First-principles data

crystal  case  method  remark  result
Si(111):H with one H per top Si  etch step (*Si)GeH2Cl → *SiCl + GeH2(g) (GeH2 leaving), surface area of 1.15 nm² per cell  HSE06-D3(BJ)//r2SCAN+rVV10  r2SCAN+rVV10 missed its lab check on barriers; the products lie above the transition state; the saddle covers only part of the step  activation barrier 1.78 eV; overall activation barrier including product desorption (maximum energy increase from any state to a subsequent one) 2.07 eV
α-cristobalite SiO2(101) surface with 4.9 single silanols/nm²  etch step (*O)3SiF + COF2(g) → (*O)2SiF2 + *OCOF (COF2 breaking the Si-O back bond), simulation cell of 1.63 nm²  r2SCAN+rVV10  this method missed its lab check on barriers  reaction barrier measured from the adsorbed initial state 1.91 eV; transition-state energy relative to the separated reactants 1.42 eV; reverse activation barrier 1.43 eV